KBeP (space group #187) / PBEsol / electron effective mass: 0.50 electron masses
Ca6SSe5 (space group #12) / r²SCAN+D4 (remark: doubtful) / electron effective mass: 0.40 electron masses
SmGaSe2 (space group #6) / mBEEF (remark: doubtful: it includes the strain energy of another functional's geometry) / formation energy: -1.22 eV per atom
HfZrTiTe5S (space group #1) / r²SCAN+rVV10 (remark: doubtful: it includes the strain energy of another functional's geometry) / energy of mixing from HfZrTiS6 and HfZrTiTe6 in the P312 structure: 11.19 meV/atom